DFT results

Calculations on Pb3SnSe4 (Pm-3m, cubic) with SCAN (remark: doubtful: it includes the strain energy of another functional's geometry) yield a ΔH_mix relative to PbSe (Fm-3m) and SnSe (Fm-3m) of 4.537 meV atom⁻¹.
Calculations on PbSn3Se4 (Pm-3m, cubic) with DFT (r2SCAN) yield a ΔH_mix relative to PbSe (Fm-3m) and SnSe (Fm-3m) of 6.203 meV atom⁻¹.
Calculations on PbSnSe2 (P4/mmm, tetragonal) with DFT (r2SCAN) yield a ΔH_mix relative to PbSe (Fm-3m) and SnSe (Fm-3m) of 7.817 meV atom⁻¹.